Calculated properties

crystal & space group & theory & formation enthalpy [eV/atom] \\
\hline
CrVO4-type InPO$_4$ & Cmcm & hybrid DFT (HSE06) & -2.13 \\
ReMnLi$_2$O$_6$ & R$\bar{3}$ & DFT (r2SCAN) & -2.02 \\
AlGaO$_3$ & P6$_3$/mmc & hybrid DFT (HSE06) & -2.50 \\
NiFe$_2$B$_3$ & P2$_1$/m & DFT (r2SCAN) & -0.24 \\
UPaCs$_2$O$_6$ & Fm$\bar{3}$m & hybrid DFT (HSE06) & -3.10 \\
TaZn$_2$N$_3$ & Cmc2$_1$ & DFT (r2SCAN) & -0.69 \\
YB$_2$C & Pbam & r2SCAN+rVV10 & -0.63 \\
orthorhombic W$_{2}$Br$_{3}$Cl$_{3}$ & Amm2 & r2SCAN+U+rVV10 & -0.84 \\
Ni$_2$MgLi$_3$O$_6$ & C2/m & r2SCAN+U & -1.77 \\
GeI$_3$ & R$\bar{3}$ & rev-vdW-DF2 & -0.24 \\
tetragonal K$_{2}$O$_{4}$SiZn & I$\bar{4}$ & r2SCANh & -2.35 \\
Li2Ni3RuO8 & C2/m & r2SCAN+U & -1.33 \\
Zn$_3$Ni$_4$As & Im$\bar{3}$m & DFT (r2SCAN) & -0.20 \\
Nb$_2$CeO$_6$ & Cmmm & r2SCAN+U & -3.27 \\
Nb$_4$Eu$_5$SbO$_{20}$ & I4$_1$/a & DFT (r2SCAN) & -2.98 \\
BeCr$_3$ & Pm$\bar{3}$n & DFT (PBE) & -0.03 \\